the Ti-Mo-Co compound Ti3MoCo2 (space group P-3m1) was studied in DFT (PBEsol), where its D(E) averaged from about 0.4 eV below to about 0.4 eV above E_F equals 0.684 states/eV per atom, its degree of spin polarisation around E_F equals 4.44 % and its largest local magnetic moment (spin contribution) equals 0.234 μ_B.